Crystal; Space group; System; Method; Work function Φ [eV]
trigonal Sn₂Au₂LaBa; P3̄m1; (112̄0) facet, t_film = 4.8 Å; vdW-DF-C09; 3.08
cubic SnNiPdTi; F4̄3m; (110) facet, t_film = 4.4 Å; r2SCAN+rVV10; 4.53
hexagonal Cu₂CaGe; P6₃/mmc; (101̄0) facet, t_film = 3.6 Å; LDA; 3.66
VNb₄C₅; -; slab model of the (110) surface, parent-cubic {321} orientation, thickness of about 9 Å, with replacement of the outermost niobium by tantalum; r2SCAN; 3.70